First-principles data

MoNb₂Ti (space group F4̄3m) by PET-OMat-S (machine-learned potential) (remark: without LO-TO splitting) -> highest optical phonon frequency at Γ 234 cm^-1
Ga₅BN₆ (space group P3m1) by PBEsol (remark: without LO-TO splitting) -> highest optical phonon frequency at Γ 1116 cm^-1
Sc2Mn3Ir (space group R-3m) by SevenNet-l3i5 (machine-learned potential) (remark: without LO-TO splitting) -> highest optical phonon frequency at Γ 286 cm^-1
MgGeP₂ (space group P4̄m2) by r2SCAN (remark: without LO-TO splitting) -> highest optical phonon frequency at Γ 392 cm^-1